Computed values

Ti3MoAl2 in P4/mmm, No. 123; PET-MAD-S 1.6 (machine-learned potential); mean atomic volume: 16.1 Å3/atom